SnSi5 (11-20) surface (space group P3m1, #156), slab thickness 8.0 Å, H-passivated
functional: HSE06@PBE
electron affinity: 3.27 eV

ordered Pt3Si1.5Ge0.5 (space group C2/m, #12)
functional: r2SCAN
remark: doubtful: it includes the strain energy of another functional's geometry
formation energy: -0.62 eV per atom